Simulation summary

We ran rev-vdW-DF2 on the band of the Si-O stretch of OH bonded to Si (2 modes per cell) at the reacting site before the step Hf-O-H* + SiCl4 → Hf-O-SiCl3* + HCl (earlier: HfCl4 binds at O-H and loses Cl as HCl, then H2O replaces the grafted group's Cl with OH, releasing HCl (three times)) on α-cristobalite SiO2(101) with 4.9 single silanols per nm² (1.6 nm² cell) (remark: such values missed their lab check in r2SCAN+rVV10) and found that its intensity-weighted centroid of the harmonic frequencies is 919 cm⁻¹.